Computed values

Compound, Symmetry, System, Theory, Result
niobium phosphide (NbP), "P6̄m2, no. 187", "(0001) biaxial strain, ε∥ = +1.5%, ε⊥ = 0", DFT-PBEsol, average nearest-neighbor distance ⟨dNN⟩ 2.545 Å; distance from phosphorus to the closest atom in its first coordination shell 2.545 Å; distance from P to its farthest first-shell neighbor 2.545 Å
NbNi4Sn, F-43m, on the lattice of ZrNi4Sn, DFT-PBEsol, average nearest-neighbor distance ⟨dNN⟩ 2.545 Å; average distance from the Nb site to its 16 nearest neighbors 2.864 Å
AlIn₅P₄As₂, "Cm, no. 8", "(001) biaxial strain, ε∥ = +3%, ε⊥ = 0", DFT-PBEsol, average nearest-neighbor distance ⟨dNN⟩ 2.545 Å; distance from arsenic to the closest atom in its first coordination shell 2.527 Å; distance from As to its farthest first-shell neighbor 2.665 Å
BaAg₅ intermetallic, "P6/mmm, no. 191", with the lattice vectors of BaSn₅, DFT-PBEsol, average nearest-neighbor distance ⟨dNN⟩ 2.942 Å; avg. 1NN shell distance (Ag site) 3.169 Å
VWS₃Se, "P3m1, no. 156", "uniaxial ε_[112̄0] = +3%, ε⊥ = 0", PBE+D3(BJ), average nearest-neighbor distance ⟨dNN⟩ 2.393 Å; distance from sulfur to the closest atom in its first coordination shell 2.327 Å; distance from S to its farthest first-shell neighbor 2.430 Å
gallium nitride (GaN), "Fm3̄m, no. 225", with the lattice vectors of AlN, DFT-r2SCAN, average nearest-neighbor distance ⟨dNN⟩ 2.017 Å; average distance from the Ga site to its 6 nearest neighbors 2.017 Å
BeZn₃Te₄ (beryllium zinc telluride), "P3m1, no. 156", shear strain of +5.4% between the [11̄00] and [0001] directions, DFT-PBEsol, average nearest-neighbor distance ⟨dNN⟩ 2.547 Å; distance from beryllium to the closest atom in its first coordination shell 2.445 Å; distance from Be to its farthest first-shell neighbor 2.540 Å
LaBiAl₂O₆ (lanthanum bismuth aluminum oxide), "P3̄m1, no. 164", with the lattice vectors of LaLuAl₂O₆, DFT-PBE, average nearest-neighbor distance ⟨dNN⟩ 1.934 Å; average distance from the Bi site to its 6 nearest neighbors 2.328 Å
Hf₃VWC₅ (hafnium vanadium tungsten carbide), "R3m, no. 160", with the lattice vectors of Ti₃VWC₅, DFT-r2SCAN, average nearest-neighbor distance ⟨dNN⟩ 2.127 Å; average distance from the Hf site to its 6 nearest neighbors 2.189 Å
Cd5ZnO6, P-3m1, "+4.5% biaxial strain in the (0001) plane, other dimensions held", DFT-PBEsol, average nearest-neighbor distance ⟨dNN⟩ 2.374 Å; distance from zinc to the closest atom in its first coordination shell 2.278 Å; distance from Zn to its farthest first-shell neighbor 2.278 Å
SnGe3Se4, Cm, +2.25% shear strain between [001] and [010], DFT-PBEsol, average nearest-neighbor distance ⟨dNN⟩ 2.680 Å; distance from selenium to the closest atom in its first coordination shell 2.633 Å; distance from Se to its farthest first-shell neighbor 3.128 Å
WZrS2Te2, P-6m2, on the lattice of WMoS2Te2, rVV10, average nearest-neighbor distance ⟨dNN⟩ 2.709 Å; average distance from the Zr site to its 6 nearest neighbors 2.944 Å
K3ClBr2, P-6m2, on the lattice of Tl3ClBr2, DFT-PBEsol, average nearest-neighbor distance ⟨dNN⟩ 3.223 Å; average distance from the K site to its 6 nearest neighbors 3.242 Å
NiAuSn8, C222, "+2% biaxial strain in the (001) plane, other dimensions held", DFT (LDA), average nearest-neighbor distance ⟨dNN⟩ 2.710 Å; distance from nickel to the closest atom in its first coordination shell 2.693 Å; distance from Ni to its farthest first-shell neighbor 2.694 Å
strontium stannate (SrSnO₃), "Pm3̄m, no. 221", with the lattice vectors of BaSnO₃, DFT-PBE, average nearest-neighbor distance ⟨dNN⟩ 2.264 Å; average distance from the Sr site to its 12 nearest neighbors 2.957 Å
Pt3ZnSe4, -, sheet, DFT-PBE, average nearest-neighbor distance ⟨dNN⟩ 2.472 Å; geometric thickness (center to center of the outermost atoms) 1.520 Å; a 6.804 Å; average distance from the Zn site to its 4 nearest neighbors 2.570 Å
germanium dioxide (GeO₂), "I4̄m2, no. 119", "(100) biaxial strain, ε∥ = +2%, ε⊥ = 0", DFT-PBE, average nearest-neighbor distance ⟨dNN⟩ 1.782 Å; distance from oxygen to the closest atom in its first coordination shell 1.779 Å; distance from O to its farthest first-shell neighbor 1.788 Å
Mo₅B₆ (molybdenum boride), "Cmmm, no. 65", with the lattice vectors of Ta₅B₆, DFT-r2SCAN, average nearest-neighbor distance ⟨dNN⟩ 2.092 Å; avg. 1NN shell distance (Mo site) 2.422 Å
Ga2Al2SbPAs2, Aem2, "-4.5% biaxial strain in the (010) plane, other dimensions held", DFT-r2SCAN, average nearest-neighbor distance ⟨dNN⟩ 2.367 Å; distance from gallium to the closest atom in its first coordination shell 2.362 Å; distance from Ga to its farthest first-shell neighbor 2.526 Å
Pt3IrGe2Si2, Pm, "+3% biaxial strain in the (010) plane, other dimensions held", DFT-PBEsol, average nearest-neighbor distance ⟨dNN⟩ 2.463 Å; distance from iridium to the closest atom in its first coordination shell 2.418 Å; distance from Ir to its farthest first-shell neighbor 3.070 Å
BiInSTe₂, -, isolated sheet, DFT-PBEsol, average nearest-neighbor distance ⟨dNN⟩ 2.854 Å; geometric thickness (center to center of the outermost atoms) 6.888 Å; a 4.175 Å; average distance from the Bi site to its 3 nearest neighbors 2.746 Å
RbInS₂ (rubidium indium sulfide), "I4̄2d, no. 122", with the lattice vectors of KInS₂, DFT-PBEsol, average nearest-neighbor distance ⟨dNN⟩ 2.619 Å; average distance from the Rb site to its 4 nearest neighbors 3.151 Å
ordered Cd₀.₂Mg₀.₈O, "I4̄m2, no. 119", "(001) biaxial strain, ε∥ = -2.4%, ε⊥ = 0", DFT-PBEsol, average nearest-neighbor distance ⟨dNN⟩ 1.968 Å; distance from cadmium to the closest atom in its first coordination shell 2.159 Å; distance from Cd to its farthest first-shell neighbor 2.159 Å
HfSeTe, -, "isolated sheet, +4.8% in-plane biaxial strain", DFT-PBE, average nearest-neighbor distance ⟨dNN⟩ 2.789 Å; geometric thickness (center to center of the outermost atoms) 3.170 Å; distance from hafnium to the closest atom in its first coordination shell 2.715 Å; distance from Hf to its farthest first-shell neighbor 2.937 Å
MgZn₅O₆ (magnesium zinc oxide), "P3m1, no. 156", "(0001) biaxial strain, ε∥ = +2%, ε⊥ = 0", DFT-PBEsol, average nearest-neighbor distance ⟨dNN⟩ 2.001 Å; distance from magnesium to the closest atom in its first coordination shell 1.992 Å; distance from Mg to its farthest first-shell neighbor 2.010 Å
CaFBr, P4/nmm, on the lattice of CaFCl, DFT-PBEsol, average nearest-neighbor distance ⟨dNN⟩ 2.521 Å; average distance from the Br site to its 13 nearest neighbors 3.122 Å
PbSi₂CGe₂, "P3m1, no. 156", with the lattice vectors of SnSi₂CGe₂, DFT-PBEsol, average nearest-neighbor distance ⟨dNN⟩ 2.204 Å; average distance from the Pb site to its 4 nearest neighbors 2.618 Å
Ga₄ISe₂S, "Cm, no. 8", -, DFT-PBE, average nearest-neighbor distance ⟨dNN⟩ 2.572 Å; a 11.41 Å; b-axis length 6.393 Å
TiAl2, Cmmm, +3.6% shear strain between [010] and [100], DFT-r2SCAN, average nearest-neighbor distance ⟨dNN⟩ 2.684 Å; distance from aluminum to the closest atom in its first coordination shell 2.661 Å; distance from Al to its farthest first-shell neighbor 2.907 Å
BiTaSe4, P-6m2, "+3% biaxial strain in the (0001) plane, other dimensions held", PBE+D3(BJ), average nearest-neighbor distance ⟨dNN⟩ 2.774 Å; distance from selenium to the closest atom in its first coordination shell 2.659 Å; distance from Se to its farthest first-shell neighbor 2.889 Å
RePtNiGa, F-43m, on the lattice of MnPtNiGa, DFT-PBE, average nearest-neighbor distance ⟨dNN⟩ 2.616 Å; average distance from the Re site to its 8 nearest neighbors 2.616 Å
niobium diselenide (NbSe₂), -, "isolated sheet, +2.4% in-plane biaxial strain", DFT-PBE, average nearest-neighbor distance ⟨dNN⟩ 2.636 Å; geometric thickness (center to center of the outermost atoms) 3.304 Å; distance from niobium to the closest atom in its first coordination shell 2.636 Å; distance from Nb to its farthest first-shell neighbor 2.636 Å